When BaSi4O9 (space group P-6c2) is calculated with DFT (LDA), the calculated widest gap near the Fermi level is 4.283 eV and the calculated gap between filled and empty levels is 4.283 eV.
We ran sX-LDA on SrI4 (space group P-1) and found that its calculated widest gap near the Fermi level is 2.236 eV and its calculated gap between filled and empty levels is 2.236 eV.